DFT results

| crystal | symmetry | system | method | remark | result |
|---|---|---|---|---|---|
| a-InGaZnO (In:Ga:Zn = 4:2:3) | - | O atom (neighbours In at 2.10 Å (which has 5 O), In at 2.15 Å (5 O), In at 2.21 Å (5 O), In at 2.52 Å (6 O); 2.56 Å from the defect) at an O vacancy (charge 0; the missing O was bonded to 3 In; nearest metals In at 1.5 Å, In at 2.1 Å, In at 2.5 Å, Zn at 2.8 Å and Zn at 3.3 Å), spectral broadening 1 eV, measured ZnO peak used as the energy calibration standard | r2SCAN with half a core hole | not checked against measurements; a learned potential made the glass | X-ray absorption cross-section σ at O K-edge peak 1 of 4 0.73 Mb; oxygen K-edge photoabsorption cross section at peak 2 of 4 0.80 Mb; σ_abs at the 3rd of 4 O K-edge peaks 0.77 Mb; peak absorption cross section σ_peak at the oxygen K edge (4th peak out of 4) 0.47 Mb |
| zirconium(IV) silicate | No. 141 | interstitial nitrogen, lowest-energy state along the hop path | r2SCAN | not checked against measurements | relaxation volume in charge state +3 with the Fermi level at the valence band maximum 8.9 Å3; relaxation volume at charge +3, Fermi level at the bottom of the conduction band 22.1 Å3 |
| the aqueous oxidation of the Si-Si bond of SiH3-SiH3 (a cluster model of silicon) by HO2⁻ | - | 1 further explicit water, etchant at 1 mol/L, multistep oxidation | ωB97M-V/C-PCM//B3LYP-D4 | this method missed its lab check; in ωB97M-V/SMD it lies below a neighboring minimum, so is no barrier from that side; with so few waters the separated reactants lie too high, so the etchant seems too reactive | free energy of the Si–O bond-forming transition state TS1 relative to the isolated reactants at 25 °C 16.1 kJ mol⁻¹ |
| gaseous Hf(OMe)3(OSiMe3) | - | name: trimethoxo(trimethylsiloxo)hafnium | ωB97M-V without VV10//ωB97X-D3(BJ) | not checked against measurements | orientationally averaged static electronic polarizability 23.5 Å3 |
| SiO2(101) surface (α-cristobalite) bearing 4.9 OH/nm² as single silanols | - | reaction O-Cu(dmap)* + H2O → O-Cu(OH)* + Hdmap (co-reactant's ligand exchange; following O-H* + Cu(dmap)2 → O-Cu(dmap)* + Hdmap; the grafted Cu is bonded to one O and one OH of the surface; dmap = 1-dimethylamino-2-propoxo), 1.63 nm² surface cell | HSE06-D3(BJ)//r2SCAN+rVV10 with a ωB97M-V cluster correction | r2SCAN+rVV10 missed its lab check on barriers; the reference surface relaxed to a lower form | activation energy with respect to the adsorbed reactant 0.99 eV; ETS relative to separated reactants 0.28 eV; activation energy of the reverse reaction starting from the adsorbed products 0.36 eV; maximum uphill energy along the full pathway through desorption, from any state to any later one 2.12 eV |
| wurtzite ZnO doped with 8.33% Ca on the cation sites | - | film orientation (0001), biaxial strain -1%, one Zn44Ca4O48 SQS, switching path: uniform, via layered hexagonal | r2SCAN+rVV10 | not checked against measurements | ferroelectric switching energy barrier 272.2 meV per formula unit; energy of the switched state referenced to the as-built state, dopants staying on the same sites 0.1 meV per formula unit; switched charge density along c divided by two (Ps) 85.5 μC cm⁻² |
| (2×1)-reconstructed Si0.5Ge0.5(100) surface with each dimer atom capped by a single hydrogen atom | - | reaction Si-H* + ZrCp(NMe2)3 → Si-Zr(C5H5)(NMe2)2* + HNMe2 (ligand exchange on a hydrogen-ended surface), 1.22 nm² surface cell | r2SCAN+rVV10 | not checked against measurements; a lower path may exist; one random arrangement of the alloy | activation energy with respect to the adsorbed reactant 0.52 eV; ETS relative to separated reactants -0.15 eV; activation energy of the reverse reaction starting from the adsorbed products 0.57 eV; maximum uphill energy along the full pathway through desorption, from any state to any later one 0.52 eV |
| aluminium nitride | - | defect pair of a gallium atom occupying an aluminum lattice site and a nitrogen vacancy, spin-polarized, total moment 0 μB at charge state -1 and 1 μB at charge state -2, not the lowest-energy structure but a metastable one at charge state -1 | HISS | a lower electronic state was found; the carrier changes its orbital on the way; such barriers missed their lab check, and real ones can be far lower | Marcus-theory energy barrier to electron capture, initial charge -1 0.00 eV |
| hexagonal La2O3 | P-3m1 | Hf on La's site next to a vacancy of O, in its lowest form at each charge | HSE06 | an unsure charge correction; not checked against measurements | dε(+3/+2)/dP, referenced to the VBM -31 meV/GPa; rate of change with pressure of EC − ET for the (+3/+2) level 36 meV/GPa |
| W_Mo substitutional defect in amorphous Mo2C | - | site average | r2SCAN | not checked against measurements; a learned potential made the glass | E_sub (vs. bulk W and bulk Mo) 0.19 eV |
| Ge(100)-(2×1):OH,H with one OH and one H per dimer and the OH groups aligned along one side of the row | - | reaction O-H* + SiH(NMe2)3 → O-SiH(NMe2)2* + HNMe2 (first ligand exchange), 1.28 nm² surface cell | rev-vdW-DF2//r2SCAN+rVV10 | not checked against measurements | reactant adsorption energy (negative if bound) -0.79 eV; reaction energy from separated reactants to separated products -0.89 eV; reaction energy for the lowest-energy site found, between separated reactants and separated products -1.07 eV; energy of reaction from isolated reactants to adsorbed products, before any product desorbs -1.01 eV; energy cost of desorbing the gaseous product from the surface 0.12 eV |
| H-Si(100) surface (2×1, 1 H on each dimer atom) | - | etch step (*Si)2(*SiH)Si• + CF4(g) → (*Si)2(*SiH)SiF + CF3(g) (the dangling bond taking F from CF4), 1.18 nm² surface cell | RPBE//r2SCAN+rVV10 | not checked against measurements | E_ads of the reactant (negative if bound) 0.12 eV; reaction energy from separated reactants to separated products -0.31 eV; ΔE_rxn from isolated reactants to adsorbed products (before desorption) -0.25 eV; energy required to desorb the volatile reaction product -0.06 eV |